compound & space group & system & method & remark & isotropic component of the silver-107 hyperfine tensor [MHz] & (A∥ − A_iso)/2 for ¹⁰⁷Ag [MHz] \\
\hline
wurtzite ZnO & P63mc & Ag on Zn's site next to N on O's site, charge 0, spin 1, about C1 symmetry, nucleus: Ag with 1 N at 2.02 Å and 3 O at 2.15 to 2.25 Å, part of the defect, 2.02 Å from the atom with the most spin & PBEsol on HSE06 geometries & transition-metal guests' couplings missed their lab check; the ground state is unsure; rough, as it's sensitive to the k-mesh; the orbital term is left out, and may be large & -16.1 & -15.3 \\